Calculations on the (001) surface of CeTe2I2 in C2/m (slab: large) with learned potential, on a structure that it relaxed and DFT didn't yield a ML-potential ΔE_ads(OH) on the ML-relaxed, not DFT-relaxed, structure of 1.12 eV, a ML-potential ΔE_ads(OOH) on the ML-relaxed, not DFT-relaxed, structure of 4.79 eV and a MLIP adsorption energy difference (OH minus OOH) on an MLIP-relaxed structure without DFT relaxation of -3.678 eV. With learned potential, on a structure that it relaxed and DFT didn't, we obtain for the (110) surface plane of AlCo2Fe2 in I4/mmm a ML-potential ΔE_ads(OH) on the ML-relaxed, not DFT-relaxed, structure of -0.81 eV, a ML-potential ΔE_ads(H2O) on the ML-relaxed, not DFT-relaxed, structure of -0.43 eV and a MLIP adsorption energy difference (OH minus H2O) on an MLIP-relaxed structure without DFT relaxation of -0.38 eV. With learned potential, on a structure that it relaxed and DFT didn't, we obtain for the (010) surface plane of Al2Fe3Si3 in P-1 (slab: large) a ML-potential ΔE_ads(OH) on the ML-relaxed, not DFT-relaxed, structure of -1.10 eV, a fluorine adsorption energy predicted by a machine-learning interatomic potential on a structure optimised by the potential rather than by DFT of -1.078 eV and a ML-potential ΔE_ads(H2O) on the ML-relaxed, not DFT-relaxed, structure of -0.49 eV. With learned potential, on a structure that it relaxed and DFT didn't, we obtain for the (11-21) surface of GdNiZn in P-62m (slab: large) a ML-potential ΔE_ads(OH) on the ML-relaxed, not DFT-relaxed, structure of -1.93 eV, a ML-potential ΔE_ads(OOH) on the ML-relaxed, not DFT-relaxed, structure of 1.53 eV and a MLIP adsorption energy difference (OH minus OOH) on an MLIP-relaxed structure without DFT relaxation of -3.467 eV. With learned potential, on a structure that it relaxed and DFT didn't, we obtain for the (100) surface plane of Zn4Pt2Ca in P42/mnm a ML-potential ΔE_ads(OH) on the ML-relaxed, not DFT-relaxed, structure of -1.21 eV.